DFT (r2SCAN) predicts that HfNbCSn (P6_3mc, no. 186) has a ΔH_f of -0.68 eV per atom.